Within r²SCAN, P_Si at the coincidence interface of Pnma NiSi(010) and WC-type TaN(0001) terminated by Ta (one solute atom per 1.42 nm², matched at 5:19 surface cells, rotated by 7.4°, TaN strained by 3.5% and -3%) (remark: this method missed its lab check; an idealized interface, with no sites tried inside the TaN; the host has moments that may be an artifact; the conductor would break within itself first) is found to have a Rice-Wang change in cleavage work per impurity atom (negative when embrittling), impurity left on the NiSi side of the cleaved interface of -0.68 eV and a W$_{sep}$(segregated) − W$_{sep}$(clean) per unit area, solute on the NiSi fracture surface of -0.08 J/m2.
A Sn-on-Al substitution in Al$_{2}$AsSb (#115) (an ordered alloy) was studied in HSE (remark: this method missed its lab check), where its maximum stable charge state, q$_{max}$ equals 1 e and its q$_{min}$ (lowest stable charge state) equals 0.00 e.
The band of the Si-H stretch of SiH bonded to three Si (2 modes per cell) at the reacting site before the step O-H* + O-MoO2Cl* → (O)2MoO2* + HCl (earlier: MoO2Cl2 binds at O-H and loses Cl as HCl) on OH/H-terminated Si(100)-(2×1) (one of each per dimer, all OH on the same side of the dimer row) (1.2 nm² cell) was studied in GGA-PBEsol (remark: another conformer than in r2SCAN+rVV10), where its average length of the stretching bonds equals 1.506 Å.
Within r²SCAN, a free-standing (111) nanofilm (thickness 0.76 nm) of cobalt monosilicide (CoSi) (#198) (12 atomic layers, unlike faces with the top one Co-terminated and cut 0.71 Å above the next Si layer, with 3 F atoms/nm² adsorbed in an ordered layer on the top face, 300 K, current along [10-1], by projection on atomic spheres) (remark: magnetic here, unlike the bulk, perhaps spuriously; functionals differ widely on its moments) is found to have a G$_{layer}$/G$_{total}$ (ballistic, layer 6 from the top, Si) of 2.8 %, a G$_{layer}$/G$_{total}$ (ballistic, layer 7 from the top, Co) of 22.4 %, a G$_{layer}$/G$_{total}$ (ballistic, layer 8 from the top, Si) of 0.8 %, a G$_{layer}$/G$_{total}$ (ballistic, layer 9 from the top, Co) of 6.2 %, a G$_{layer}$/G$_{total}$ (ballistic, layer 10 from the top, Si) of 3.5 % and a G$_{layer}$/G$_{total}$ (ballistic, layer 11 from the top, Co) of 19.8 %.
Within r2SCAN on HSE06 geometries, a complex of a Si-on-Al substitution and a Be-on-Al substitution in 2H-aluminum nitride (charge +1, spin 1/2, about Cs symmetry, nucleus: N with 3 Al at 1.89 Å, with the most spin) is found to have a C$_{Q}$(¹⁴N) of 5.51 MHz and a Voronoi spin population of the atom of 0.732 electrons.
An In atom (bonded to 5 O; 3.97 Å from the defect) at an O vacancy holding one H (charge -1; as H on metal; the missing O was bonded to 1 Ga and 2 Zn; nearest metals Ga at 1.6 Å, Zn at 1.7 Å, Zn at 2.3 Å, Zn at 3.1 Å and Zn at 3.2 Å) in a-In–Ga–Zn–O with cation ratio In:Ga:Zn = 1:1:4 was studied in HSE06 on r2SCAN geometries (remark: such values missed their lab check, which had only other elements; a learned potential made the glass; metals trap two of the electrons, and in HSE06 such forms are almost never as stable as charge +1; the sign means little, as η is near 1), where its quadrupole coupling constant C_Q of ¹¹⁵In equals -192 MHz.
Within PBEsol on HSE06 geometries, a complex of a native C interstitial and a substitutional Ge impurity in carbon (C) (#227) (charge +1, spin 1/2, about C1 symmetry, nucleus: C with 4 C at 1.52 to 1.56 Å, 2.28 Å from the atom with the most spin) is found to have a ¹³C isotropic hyperfine parameter a$_{iso}$ of 14.8 MHz, a ¹³C anisotropic hyperfine parameter b (A∥ = a + 2b) of 1.78 MHz and a Voronoi spin population of the atom of 0.012 electrons.
the reaction Ir(CH2CHCH2)(CO)3(g) + HCHO(g) → Ir(s) + CH2CCH2(g) + 4 CO(g) + 3/2 H2(g) was studied in ωB97M-V with measured sublimation enthalpies (remark: this method missed its lab check), where its reaction enthalpy at 298 K equals 2.29 eV.
Within ωB97M-V/SMD//B3LYP-D4 with no outer waters, the aqueous equilibrium [CeF(H2O)7]³⁺ + F⁻ ⇌ [CeF2(H2O)7]²⁺ (remark: this method missed its lab check; the method's mean absolute error on like measurements is 9.3 log units) is found to have a log10 of the stability constant at 25 °C of 23.3 and a standard free energy of reaction (ΔG°_r, 25 °C) of -133.2 kJ/mol.
Within r2SCAN ΔSCF, Pt on Si's site in 4H-SiC (P63mc) (4H polytype, charge +2, on the Si site with 4 C at 1.89 to 1.90 Å, atom: Pt with 4 C at 2.00 to 2.03 Å, part of the defect) (remark: such values missed their lab check, which had only other elements) is found to have a Pt 4f XPS chemical shift vs. interstitial Pt (q = 0) of 2.41 eV, an initial-state contribution to the Pt 4f core-level shift relative to interstitial Pt in charge state 0 of 3.05 eV and a final-state component of the Pt 4f CLS (vs. Pt_i with q = 0) of -0.64 eV.
An O atom (bonded to 3 Ga; 2.60 Å from the defect) at an O vacancy holding one H (charge +1; as H on metal; the missing O was bonded to 2 Ga and 1 Zn; nearest metals Ga at 1.7 Å, Zn at 1.8 Å, Ga at 3.0 Å, Zn at 3.3 Å and Ga at 3.5 Å) in amorphous gallium zinc oxide with an atomic Ga:Zn ratio of 2:1 was studied in LAK on r2SCAN geometries (remark: such values missed their lab check; a learned potential made the glass), where its C_Q (e²qQ/h) of ¹⁷O equals 4.55 MHz.
An Ir-on-Al substitution in rhodium aluminide (RhAl) (#221) (rich limits set by the pure elements or spontaneous vacancies, ignoring other compounds) was studied in optB86b-vdW on r2SCAN geometries (remark: not checked against measurements), where its solution energy of Ir under Rh-rich conditions, relative to bulk Ir equals 1.11 eV and its solution energy of Ir under Al-rich conditions, relative to bulk Ir equals 2.84 eV.
A N interstitial defect in bixbyite indium sesquioxide (#206) (net spin 0 μB at charge +3 and 1 μB at charge +2) was studied in HISS (remark: one vibration describes it poorly; the host also self-traps holes; such barriers missed their lab check, and real ones can be far lower), where its hole capture barrier E$_{b}$ (classical, CCD, initial charge state q = +2) equals 0.01 eV and its Marcus barrier for hole capture in charge state +2 equals 0.01 eV.
Within PBEsol ΔSCF on HSE06 geometries, an N atom (bonded to 3 Si at 1.72 to 1.94 Å; 2.5 Å from the defect's centre; 0.8 Å into the amorphous Si3N4 from the interface) at interstitial H (charge -1; 1.0 Å into the Si from the interface) in a stack of Si$_{3}$N$_{4}$-covered Si(001) (remark: atoms' shifts narrowly missed their lab check; one small model of the interface) is found to have a N 1s binding energy shift with respect to the same atom without the defect of 0.77 eV, a N 1s ΔBE, initial-state part (with defect minus without, same atom) of 0.71 eV and a contribution of final-state screening to the nitrogen 1s XPS shift compared with the same atom without the defect of 0.06 eV.
Within HSE, a complex of an O vacancy and a B-on-Si substitution in sinoite (disilicon dinitride oxide) (in its lowest form at each charge) (remark: the supercell may bias an open shell's anisotropy; it may have changed its form; not checked against measurements) is found to have an ε(0/-1) − E$_{VBM}$ at -2% biaxial (001) strain of 3.864 eV.
the reaction Mo(C6H6)2* → Mo(C6H6)* + C6H6* on Si-terminated Mo5Si3(110) was studied in rev-vdW-DF2 (remark: this method puts whole depositions too far uphill), where its energy of reaction with all species adsorbed separately equals -2.30 eV.
hafnium diboride (HfB$_{2}$) (#191) (AlB2-type structure, in tension along [0001], other stresses relaxed) was studied in r²SCAN, where its true tensile stress σ at ε = 30% equals 58.7 GPa, its true tensile stress σ at ε = 32.5% equals 58.8 GPa, its true tensile stress σ at ε = 35% equals 58.4 GPa, its true tensile stress σ at ε = 37.5% equals 57.6 GPa and its true tensile stress σ at ε = 40% equals 56.6 GPa.
Within RPBE//r2SCAN+rVV10, the reaction O-WF5* + MeNH2 → O-WF4(NHMe)* + HF (co-reactant's ligand exchange; following O-H* + WF6 → O-WF5* + HF; the grafted W is bonded to one O of the surface) on (101) surface of α-cristobalite SiO$_{2}$ with 4.9 Q³ silanols per nm² (1.63 nm² cell) (remark: not checked against measurements) is found to have an E(pre-reaction complex) − E(surface) − E(gas-phase reactant) of -0.04 eV, a ΔE from infinitely separated reactants to infinitely separated products of 0.42 eV, a ΔE$_{rxn}$ from separated reactants to products still adsorbed on the surface of 0.25 eV and an energy of desorption of the volatile reaction product of 0.17 eV.
HfO$_{2}$:Nd (Pca2₁, 6.25% cation-site substitution, 1.56% of O sites vacant for charge balance) ((001) film at 0% biaxial strain, one quasi-random Hf30Nd2O63 cell, uniform polarization reversal with oxygen crossing the cation planes, through Pbcm) was studied in LDA (remark: not checked against measurements), where its energy barrier to polarisation reversal, ΔE$_{b}$ equals 154.6 meV per formula unit, its energy difference between the reversed and initial states at fixed dopant positions equals 4.1 meV per formula unit and its P$_{s}$ along c (ΔP/2) equals 66.4 μC/cm2.
Sn_In substitutional defect at a 90° Shockley partial with P core in indium(III) phosphide (InP) (#216) (Burgers vector 1/6⟨112⟩, line along ⟨110⟩, glide plane (111), core structure: glide set, with the double-period reconstruction, one defect per 16.7 Å of line) was studied in r²SCAN (remark: this method missed its lab check in Si; includes the potential of a charged line, which depends on the cell), where its E$_{b}$ to the dislocation (E$_{b}$ > 0 attractive), E$_{F}$ − E$_{VBM}$ = 0.49 eV equals -0.01 eV and its E$_{b}$ to the dislocation (E$_{b}$ > 0 attractive), E$_{F}$ − E$_{VBM}$ = 1.03 eV equals 0.58 eV.
the transition state of the gas-phase ligand exchange Ir(acac)(cod) + AlCl3 → Ir(cod)Cl + Al(acac)Cl2 (singlet path, step 2 of 2; acac: acetylacetonate, cod: 1,5-cyclooctadiene) was studied in ωB97X-D3(BJ), where its iridium–oxygen distance for the bond that the reaction cleaves equals 2.25 Å, its Ir–O Mayer BO (bond cleaved in the reaction) equals 0.11, its aluminum–chlorine distance for the bond that the reaction cleaves equals 2.43 Å, its Al–Cl Mayer BO (bond cleaved in the reaction) equals 0.56, its Ir–Cl separation for the bond created by the reaction equals 2.38 Å and its Ir–Cl Mayer BO (bond made in the reaction) equals 0.53.
Within LAK on r2SCAN geometries, an O atom (bonded to 1 In, 2 Ga and 1 Zn; 3.42 Å from the defect) at an O vacancy holding two H (charge +2; as one H on metal and a hydroxyl; the missing O was bonded to 3 In and 1 Zn; nearest metals In at 2.2 Å, In at 2.4 Å, Zn at 2.5 Å, In at 3.1 Å and In at 3.2 Å) in a-In–Ga–Zn–O with cation ratio In:Ga:Zn = 1:3:6 (remark: such values missed their lab check; a learned potential made the glass) is found to have a C_Q (e²qQ/h) of ¹⁷O of -1.59 MHz.
wurtzite AlN with Mg on 25% of the cation sites and Hf on 25% of the cation sites, with the dopants filling adjacent basal planes in turn (stress-free, Al24Mg12Hf12N48 cell) was studied in r²SCAN, where its ε$_{⊥}$^S (static, E ⊥ c) equals 9.43 and its clamped static relative permittivity along the c axis equals 10.40.
a vacuum-separated Hf$_{0.5}$Zr$_{0.5}$O$_{2}$ (101) slab containing 6 cation planes and constructed from the non-centrosymmetric orthorhombic structure (space group Pca2_1) (polar axis c, Hf and Zr in alternate planes, with 3 H2O taken up on each face and 1 × (H⁺ taken off on the positive face and H⁺ added on the negative face) per 37 Å² cell) was studied in LDA on r2SCAN+rVV10 geometries (remark: not checked against measurements; the bare film is only metastable), where its ΔE per cell for H$_{2}$O uptake by the bare film (ΔE < 0 is favorable) equals -11.691 eV.
Within r2SCAN+rVV10, orthorhombic antipolar ZrO$_{2}$ (space group No. 61, Pbca) containing beryllium on 3.12% of its cation sites and charge-balancing oxygen vacancies on 1.56% of its O sites (clamped to the polar phase's (111) plane at +2% biaxial strain, in its own lowest orientation, one quasi-random Zr31BeO63 cell) is found to have a Bader charge of Be (average) of 1.76 e, a Bader charge of Zr (average) of 2.69 e and a Bader charge of O (average) of -1.35 e.
A Si atom (in Cl3Si; bonded to 3 Cl, and to O of the surface) of reacted SiHCl3 (split into Cl3HOSi (with OH from the slab, with no bond to the surface) and H (on Si)) on Si0.5Ge0.5(100), with OH on each dimer's Si and H on its Ge, on alternate sides of the row (coverage 0.82 per nm²) was studied in r2SCAN ΔSCF on r2SCAN+rVV10 geometries (remark: not checked against measurements; one random arrangement of the alloy; other products may be lower), where its Si 2p3/2 core-electron binding energy shift (ΔCEBE) from Si attached to H and 3 Cl in gaseous SiHCl$_{3}$ equals -1.36 eV, its ΔBE_i(Si 2p3/2) vs. gas-phase SiHCl$_{3}$, Si bonded to H and 3 Cl equals -0.20 eV and its ΔE$_{FS}$(Si 2p3/2) relative to Si bonded to H and 3 Cl in gaseous SiHCl$_{3}$ equals -1.16 eV.
Within HSE06 ΔSCF, an O atom (bonded to 1 H at 0.97 Å and 3 Zr at 2.16 to 2.37 Å; bonded to the added H; 4.5 Å into the amorphous ZrO2 from the interface) at interstitial H (charge +1; 4.6 Å into the amorphous ZrO2 from the interface) in a stack of a-ZrO$_{2}$/a-SiO$_{2}$ stack (remark: atoms' shifts narrowly missed their lab check; one small model of the interface) is found to have an O 1s binding energy shift with respect to the same atom without the defect of 2.43 eV.
Within r2SCAN+rVV10, polar orthorhombic (Pca21) ZrO2 with Y on 3.12% of the cation sites and Cl on 1.56% of the anion sites (stress-free, one quasi-random Zr31YO63Cl cell, uniform polarization reversal with the polar and spacer layers swapping roles) (remark: not checked against measurements) is found to have an energy difference between the reversed and initial states at fixed dopant positions of 29.4 meV per formula unit and a P$_{s}$ along c (ΔP/2) of 49.6 μC/cm2.
P_Mo at the (103)[010] symmetric tilt grain boundary in C11b MoSi$_{2}$ (one solute atom per 0.99 nm²) was studied in GGA-PBEsol (remark: not checked against measurements), where its segregation energy at the most stable site, relative to a substitutional site in bulk MoSi$_{2}$ (negative = favorable segregation) equals -1.33 eV.
the HBr* to Br* + H* step over Al-terminated D023 ZrAl$_{3}$(110) was studied in RPBE//rev-vdW-DF2 (remark: not checked against measurements), where its energy of reaction with all species adsorbed separately equals -1.81 eV.
Within r²SCAN, single-layer SnTe with the SnS-type structure (at +2% strain along the zigzag axis with the other axis held, in a form with the polar displacement turned along the zigzag axis, on the polar form's lattice) (remark: not checked against measurements) is found to have a relative energy (polar phase set to zero) of 20.41 meV per 4-atom cell.
F-decorated O vacancy near the interface of amorphous La$_{2}$O$_{3}$ on amorphous SiO$_{2}$ (6.1 Å into the amorphous La2O3 from interface 1) was studied in HSE (remark: one site in one model; includes a wider rearrangement of the stack; involves a charge at which the stack's own anions bond to each other; this method missed its lab check), where its (+3/+1) charge transition level above the VBM of amorphous La$_{2}$O$_{3}$ equals 1.37 eV.